Simulation summary

Si-O bond breaking by acid hydrolysis (H3O⁺, aqueous) in the Si(OSiH3)F2-OSiH3 cluster model of SiO2, 3 further explicit waters, etchant at 1 mol/L, associative path
functional: r2SCAN-D4/SMD//B3LYP-D4
remark: this method missed its lab check; probably too high, as the hydronium must stay beside the bond
activation free energy at 25 °C (largest rise from the reactants or any earlier minimum): 75.4 kJ/mol
log10 of the Eyring rate constant per bond (s⁻¹) at 25 °C and 1 M etchant: -0.4

HO2⁻-driven oxidation in aqueous medium of the Si–Ge bond in a cluster mimicking SiGe beneath a native oxide film (Si(OSiH3)3-GeH3), 3 further explicit waters, etchant at 1 mol/L, multistep oxidation
functional: r2SCAN-D4/SMD//B3LYP-D4
remark: this method missed its lab check; ωB97M-V's barriers for Ge and SiGe are far above those from measured etch rates
activation free energy at 25 °C (largest rise from the reactants or any earlier minimum): 31.4 kJ/mol
log10 of the Eyring rate constant per bond (s⁻¹) at 25 °C and 1 M etchant: 7.3

SiF3–CH3 + H3O⁺(aq) (Si–C acid hydrolysis, low-k OSG cluster model), 1 further explicit water, etchant at 1 mol/L, associative path
functional: PBE0-D3(BJ)/SMD//B3LYP-D4
remark: this method missed its lab check; with so few waters the separated reactants lie too high, so the etchant seems too reactive
activation free energy at 25 °C (largest rise from the reactants or any earlier minimum): 201.3 kJ/mol
log10 of the Eyring rate constant per bond (s⁻¹) at 25 °C and 1 M etchant: -22.5

breaking of the Si-Si bond by HF in aqueous solution (SiGe modeled as the cluster Si(GeH3)(SiH3)(OH)-SiH3), 3 further explicit waters, etchant at 1 mol/L, associative path
functional: PBE0-D3(BJ)/SMD//B3LYP-D4
remark: this method missed its lab check
activation free energy at 25 °C (largest rise from the reactants or any earlier minimum): 94.7 kJ/mol
log10 of the Eyring rate constant per bond (s⁻¹) at 25 °C and 1 M etchant: -3.8

the aqueous cleavage of the Si-H bond of SiH2(SiH3)-H (a cluster model of silicon) by HF2⁻, 3 further explicit waters, etchant at 1 mol/L, associative path
functional: ωB97M-V/SMD//B3LYP-D4
remark: this method missed its lab check
activation free energy at 25 °C (largest rise from the reactants or any earlier minimum): 72.4 kJ/mol
log10 of the Eyring rate constant per bond (s⁻¹) at 25 °C and 1 M etchant: 0.1
per-bond log_10(k_TST/L mol⁻¹ s⁻¹) at 25 °C in the dilute limit: 0.1

the aqueous cleavage of the Si-Si bond of Si(GeH3)(SiH3)(OH)-SiH3 (a cluster model of SiGe) by F⁻, 3 further explicit waters, etchant at 1 mol/L, an alternative to the lowest path found, associative path
functional: ωB97M-V/SMD//B3LYP-D4
remark: this method missed its lab check
activation free energy at 25 °C (largest rise from the reactants or any earlier minimum): 70.1 kJ/mol

aqueous etching reaction in which HF acts with HCl to split the Si–N bond of SiF3-NHSiH3 (a model cluster for Si3N4), 3 further explicit waters, etchant at 1 mol/L, its parts already together, associative path
functional: ωB97M-V/SMD//B3LYP-D4
remark: this method missed its lab check; ωB97M-V's Si-N barriers are far below those from measured etch rates
activation free energy at 25 °C (largest rise from the reactants or any earlier minimum): 61.7 kJ/mol
base-10 logarithm of the per-bond Eyring rate in s⁻¹ at 25 °C and a pre-associated etchant concentration of 1 mol L⁻¹: 2.0

aqueous germanium–germanium bond oxidation in the GeH(GeH3)F–GeH3 cluster model of Ge with peracetic acid as the oxidant, 3 further explicit waters, etchant at 1 mol/L, multistep oxidation
functional: ωB97M-V/C-PCM//B3LYP-D4
remark: this method missed its lab check; ωB97M-V's barriers for Ge and SiGe are far above those from measured etch rates
activation free energy at 25 °C (largest rise from the reactants or any earlier minimum): 139.0 kJ/mol
log10 of the Eyring rate constant per bond (s⁻¹) at 25 °C and 1 M etchant: -11.6

aqueous-phase Si–O bond scission in the SiO2 cluster model Si(OSiH3)F2-OSiH3 by HF in the presence of acetic acid, 3 further explicit waters, etchant at 1 mol/L, its parts already together, associative path
functional: ωB97M-V/C-PCM//B3LYP-D4
remark: this method missed its lab check
activation free energy at 25 °C (largest rise from the reactants or any earlier minimum): 56.1 kJ/mol
base-10 logarithm of the per-bond Eyring rate in s⁻¹ at 25 °C and a pre-associated etchant concentration of 1 mol L⁻¹: 3.0

the aqueous cleavage of the Si-H bond of Si(OSiH3)(SiH3)(OH)-H (a cluster model of silicon with oxygen) by OH⁻, 3 further explicit waters, etchant at 1 mol/L, associative path
functional: ωB97M-V/C-PCM//B3LYP-D4
remark: this method missed its lab check
activation free energy at 25 °C (largest rise from the reactants or any earlier minimum): 40.0 kJ/mol
log10 of the Eyring rate constant per bond (s⁻¹) at 25 °C and 1 M etchant: 5.8

aqueous cleavage of the B-N bond of B(OH)2-NHB(NH2)2 (a cluster model of boron nitride) by F⁻, 3 further explicit waters, etchant at 1 mol/L, an alternative to the lowest path found, associative path
functional: ωB97M-V/C-PCM//B3LYP-D4
remark: this method missed its lab check
activation free energy at 25 °C (largest rise from the reactants or any earlier minimum): 85.0 kJ/mol

aqueous ScF2(H2O)-OSc(OH)2(H2O) + F⁻ reaction (Sc–O cleavage, Sc2O3 cluster model), 3 further explicit waters, etchant at 1 mol/L, a path on which the metal first binds the new group
functional: ωB97M-V/SMD//B3LYP-D4
remark: this method missed its lab check; the metal has fewer neighbors than in many solids, so may react far more easily than its film; the metal may hold too few waters; ωB97M-V's barriers on metals are below measured ones; forms with a further bridge, which can be much lower, were left out
activation free energy at 25 °C (largest rise from the reactants or any earlier minimum): 54.8 kJ/mol
log10 of the Eyring rate constant per bond (s⁻¹) at 25 °C and 1 M etchant: 3.2

the aqueous cleavage of the Si-Si bond of Si(OH)2F-SiH3 (a cluster model of silicon) by OH⁻, 3 further explicit waters, etchant at 1 mol/L, associative path
functional: LC-ωPBE-D3(BJ)/SMD//B3LYP-D4
remark: this method missed its lab check
activation free energy at 25 °C (largest rise from the reactants or any earlier minimum): 49.2 kJ/mol
log10 of the Eyring rate constant per bond (s⁻¹) at 25 °C and 1 M etchant: 4.2

the aqueous cleavage of the Si-C bond of SiF3-CH2SiH3 (a cluster model of SiC or SiCO) by water, 3 further explicit waters, in pure water, an alternative to the lowest path found, associative path
functional: PBE0-D3(BJ)/SMD//B3LYP-D4
remark: this method missed its lab check
activation free energy at 25 °C (largest rise from the reactants or any earlier minimum): 146.7 kJ/mol

cleavage of the Al–Sb bond by HBr in water for the Al(OH)2(H2O)-SbH2 cluster model of AlSb, 3 further explicit waters, etchant at 1 mol/L, its parts already together, a path on which the metal first binds the new group
functional: ωB97M-V/SMD//B3LYP-D4
remark: this method missed its lab check; the metal has fewer neighbors than in many solids, so may react far more easily than its film; the metal may hold too few waters; ωB97M-V's barriers on metals are below measured ones
activation free energy at 25 °C (largest rise from the reactants or any earlier minimum): 39.5 kJ/mol
base-10 logarithm of the per-bond Eyring rate in s⁻¹ at 25 °C and a pre-associated etchant concentration of 1 mol L⁻¹: 5.9

acidic hydrolysis of Ge(OH)3-F with H3O⁺ in aqueous solution (Ge–F bond scission), 3 further explicit waters, etchant at 1 mol/L, an alternative to the lowest path found, associative path
functional: ωB97M-V/C-PCM//B3LYP-D4
remark: this method missed its lab check; probably too high, as the hydronium must stay beside the bond
activation free energy at 25 °C (largest rise from the reactants or any earlier minimum): 85.1 kJ/mol

aqueous cleavage of the Si-O bond of Si(OCH3)2(CH2OC(O)(C(CH3)(=CH2)))-OCH3 by OH⁻, 3 further explicit waters, etchant at 1 mol/L, associative path
functional: r2SCAN-D4/SMD//B3LYP-D4
remark: this method missed its lab check
activation free energy at 25 °C (largest rise from the reactants or any earlier minimum): 51.7 kJ/mol
log10 of the Eyring rate constant per bond (s⁻¹) at 25 °C and 1 M etchant: 3.7

aqueous reaction in which water, with the aid of HF, breaks the Si-Cl bond on post-halogen-etch silicon (modeled as the cluster Si(SiH3)3-Cl), 3 further explicit waters, etchant at 1 mol/L, an alternative to the lowest path found, direct path with no adduct
functional: PBE0-D3(BJ)/SMD//B3LYP-D4
remark: this method missed its lab check
activation free energy at 25 °C (largest rise from the reactants or any earlier minimum): 43.4 kJ/mol

H3PO4-induced Ga–O cleavage of Ga(OH)2(H2O)–OIn(OH)2(H2O) in the aqueous phase (cluster representing an oxide of In, Ga, Zn or Sn, such as IGZO or ITO), 3 further explicit waters, etchant at 1 mol/L, a path on which the metal first binds the new group
functional: ωB97M-V/C-PCM//B3LYP-D4
remark: this method missed its lab check; the metal has fewer neighbors than in many solids, so may react far more easily than its film; the metal may hold too few waters; ωB97M-V's barriers on metals are below measured ones; forms with a further bridge, which can be much lower, were left out
activation free energy at 25 °C (largest rise from the reactants or any earlier minimum): 36.0 kJ/mol
log10 of the Eyring rate constant per bond (s⁻¹) at 25 °C and 1 M etchant: 6.5

aqueous-phase water attack that breaks the Si-O bond of the Si oxynitride model cluster Si(NH2)2(OH)-OSiH3, 3 further explicit waters, in pure water, an alternative to the lowest path found, associative path
functional: PBE0-D3(BJ)/SMD//B3LYP-D4
remark: this method missed its lab check
activation free energy at 25 °C (largest rise from the reactants or any earlier minimum): 72.5 kJ/mol

the aqueous cleavage of the Si-O bond of Si(OSiH3)F2-OSiH3 (a cluster model of SiO2) by H2SO4, 3 further explicit waters, etchant at 1 mol/L, its parts already together, associative path
functional: LC-ωPBE-D3(BJ)/SMD//B3LYP-D4
remark: this method missed its lab check
activation free energy at 25 °C (largest rise from the reactants or any earlier minimum): 70.7 kJ/mol
base-10 logarithm of the per-bond Eyring rate in s⁻¹ at 25 °C and a pre-associated etchant concentration of 1 mol L⁻¹: 0.4

Si–N scission reaction between F⁻ and a water-solvated silicon nitride cluster (SiF3-NH2), 3 further explicit waters, etchant at 1 mol/L, associative path
functional: ωB97M-V/C-PCM//B3LYP-D4
remark: this method missed its lab check; rough, as its top isn't a saddle; ωB97M-V's Si-N barriers are far below those from measured etch rates
activation free energy at 25 °C (largest rise from the reactants or any earlier minimum): 38.3 kJ/mol
log10 of the Eyring rate constant per bond (s⁻¹) at 25 °C and 1 M etchant: 6.1

breaking of the Ge-O bond of Ge(OH)3-OH with HF as the aqueous etchant, 3 further explicit waters, etchant at 1 mol/L, associative path
functional: DLPNO-CCSD(T)/CBS//B3LYP-D4 plus ωB97M-V/SMD solvation
remark: this method missed its lab check
activation free energy at 25 °C (largest rise from the reactants or any earlier minimum): 52.2 kJ/mol
log10 of the Eyring rate constant per bond (s⁻¹) at 25 °C and 1 M etchant: 3.7

water-induced Si–N bond scission in aqueous Si(OH)3-NHCH3 (a molecular model of SiCN), 3 further explicit waters, in pure water, associative path
functional: ωB97M-V/SMD//B3LYP-D4
remark: this method missed its lab check; ωB97M-V's Si-N barriers are far below those from measured etch rates
activation free energy at 25 °C (largest rise from the reactants or any earlier minimum): 51.7 kJ/mol
common logarithm of the transition-state theory (TST) rate per bond per second in pure water at 25 °C: 3.7